At the RPBE//r²SCAN+rVV10 level, the ligand transfer O* + CCl4 → O-CCl3* + Cl*, which hands Cl to a top Ca atom (originally bonded to 5 O) on unpassivated CaO(100) surface (surface unit cell of 1.37 nm²) (remark: not checked against measurements) shows an energy of the product relative to the separated reactants of -1.93 eV.

According to optB88-vdW//rev-vdW-DF2, the step CH2NH2* → CH2* + NH2* on the (001) surface of η2-CuAl (b < c < a) with Al/Cu termination (remark: not checked against measurements) has a reaction energy with each species adsorbed separately of -0.53 eV.

At the r²SCAN+rVV10//rev-vdW-DF2 level, RuO2(a) → RuO(a) + O(a) on RuAl(110)-Al/Ru (remark: this method puts whole depositions too far uphill; the slab's lower magnetic state isn't used) shows a reaction energy with each species adsorbed separately of -0.18 eV.

At the rev-vdW-DF2//r²SCAN+rVV10 level, the etch step *MoF5 + *F → MoF6(g) (the Mo is an adatom, and takes F from the terrace) on Mo(110) bearing 8.0 terrace F per nm² (surface unit cell of 1.12 nm²) (remark: not checked against measurements) shows a ΔE_r for forming the separated products of 3.82 eV.

According to ωB97M-V//r²SCAN+rVV10, the etch step (*N)2(*NH)Si(NH2) + HF(g) + HF(g) → (*N)(*NH)SiF(NH2) + *NH + HF(g) (HF breaking the Si-N back bond (to *N), with a second HF as the proton's relay) on β-Si3N4(0001) with 6.0 × 10^14 cm⁻² NH2 and 6.0 × 10^14 cm⁻² NH (surface unit cell of 1.50 nm²) (remark: not checked against measurements) has an overall reaction energy, separated reactants to separated products of 0.64 eV, a ΔE (separated reactants → separated products, best site) of -0.28 eV and a ΔE from separated reactants to adsorbed products, prior to desorption of 0.31 eV.

According to r²SCAN+rVV10//rev-vdW-DF2, the reaction Si2H6* → 2 SiH3* on Ni/Si-terminated NiSi(010) (axes b < a < c) (remark: not checked against measurements; an adsorbate has partly split; a pose with a barely broken bond is lower) has a reaction energy with each species adsorbed separately of -0.41 eV.

According to RPBE//rev-vdW-DF2, the reaction CH3CH2I* → CH2CH2I* + H* on Rh(111) precovered with 1.9 (Cp) per nm² (1.57 nm² cell) (remark: not checked against measurements; an adsorbed state may be short-lived) has a reaction energy with each species adsorbed separately of 0.34 eV.

At the r²SCAN+rVV10//rev-vdW-DF2 level, the reaction AlH(dmap)* → Al(dmap)* + H* on Al/Cu-terminated θ-CuAl2(101) (dmap: 1-dimethylamino-2-propoxide) (remark: this method puts whole depositions too far uphill) shows a reaction energy with each species adsorbed separately of -0.22 eV.

According to r²SCAN+rVV10//rev-vdW-DF2, the reaction MoI4* + Si* → MoI3* + SiI* on Mo/Si-terminated tetragonal MoSi2(110) (remark: this method puts whole depositions too far uphill) has a reaction energy with each species adsorbed separately of 0.93 eV.

At the r²SCAN+rVV10//rev-vdW-DF2 level, SiBr2N(CH3)2_ads → SiBrN(CH3)2_ads + Br_ads on silicon-terminated Mo5Si3(110) (remark: not checked against measurements) shows a reaction energy with each species adsorbed separately of -0.73 eV.

According to rev-vdW-DF2, the reaction Ni(CH2CHCH2)* + O* → Ni* + CH2CHCH2O* on Ni(111) (remark: this method puts whole depositions too far uphill) has a reaction energy with each species adsorbed separately of 0.80 eV.

At the RPBE//rev-vdW-DF2 level, the reaction Al(EtCp)I2* → Al(EtCp)I* + I* on Al-terminated Ni2Al3(10-11) (remark: this method puts whole depositions too far uphill; an adsorbate's ring lies on the surface, and has nearly left its metal) shows a reaction energy with each species adsorbed separately of -0.44 eV.